Computed values

Formula, Case, Functional, Remark, Result
α-cristobalite SiO2(101) with 4.9 single silanols per nm², "reaction O-Ni(dmap)* + H2O → O-Ni(OH)* + Hdmap (co-reactant's ligand exchange; following O-H* + Ni(dmap)2 → O-Ni(dmap)* + Hdmap; the grafted Ni is bonded to one O of the surface; dmap = 1-dimethylamino-2-propoxo), 1.63 nm² cell", r2SCAN+rVV10, the reference surface isn't in its lowest form; the reference surface relaxed to a lower form, "difference in zero-point energy between the transition state and the adsorbed state -0.12 eV; ΔZPE of the transition state relative to the separated reactants 0.01 eV; ΔE_ZPE of adsorption, prior to reaction 0.13 eV; ΔE_ZPE of the overall reaction, from separated reactants to separated products 0.06 eV"
clean Si(111)-(2×2) with adatoms, "reaction GeH3SiH3(g) → GeH2SiH3* + H* (dissociative adsorption; GeH2SiH3 goes to the Si adatom and H to the Si rest atom) at an adatom and the nearest rest atom (bare Si and bare Si), 1.54 nm² slab cell", r2SCAN+rVV10, -, "difference in zero-point energy between the transition state and the adsorbed state -0.13 eV; ΔZPE of the transition state relative to the separated reactants -0.12 eV; ΔE_ZPE of adsorption, prior to reaction 0.01 eV; ΔZPE of reaction (separated reactants → product) 0.05 eV"
clean GaN(10-10), "reaction GeH4(g) → GeH3* + H* (dissociative adsorption; GeH3 goes to the N atom and H to the Ga atom) at two top atoms that face each other across a trough (bare Ga and bare N), 1.32 nm² cell", r2SCAN+rVV10, -, "difference in zero-point energy between the transition state and the adsorbed state -0.02 eV; ΔZPE of the transition state relative to the separated reactants 0.01 eV; ΔE_ZPE of adsorption, prior to reaction 0.03 eV; ΔZPE of reaction (separated reactants → product) 0.04 eV"
"Ge(111), with one H on each top Ge atom", "reaction Ge-H* + ZnEt2 → Ge-ZnEt* + C2H6 (ligand exchange on a hydrogen-ended surface), 1.25 nm² cell", r2SCAN+rVV10, -, "difference in zero-point energy between the transition state and the adsorbed state -0.02 eV; ΔZPE of the transition state relative to the separated reactants -0.01 eV; ΔE_ZPE of adsorption, prior to reaction 0.01 eV; ΔE_ZPE of the overall reaction, from separated reactants to separated products 0.11 eV"
clean GaP(110), "reaction Mg(C5H5)2(g) → MgC5H5* + C5H5* (dissociative adsorption; MgC5H5 goes to the Ga atom and C5H5 to the P atom) at two top atoms that face each other across a trough (bare Ga and bare P), 1.25 nm² cell", r2SCAN+rVV10, the saddle covers only part of the step, difference in zero-point energy between the transition state and the adsorbed state -0.01 eV; ΔZPE of the transition state relative to the separated reactants -0.01 eV
hydroxylated (0001) surface of α-Al2O3 with a bridging OH density of 15.3 nm⁻², "reaction O-H* + (O)2TiCl2* → (O)3TiCl* + HCl (later ligand exchange; following O-H* + TiCl4 → O-TiCl3* + HCl and then O-H* + O-TiCl3* → (O)2TiCl2* + HCl; the grafted Ti is bonded to two O and one OH of the surface), 1.37 nm² slab cell", r2SCAN+rVV10, the saddle covers only part of the step, ΔZPE‡ -0.06 eV
bare Co(0001), "reaction CoCp2 → Co(C5H5)* + C5H5* (dissociative adsorption), 0.84 nm² cell", r2SCAN+rVV10, the saddle covers only part of the step, difference in zero-point energy between the transition state and the adsorbed state -0.04 eV; ΔZPE of the transition state relative to the separated reactants -0.04 eV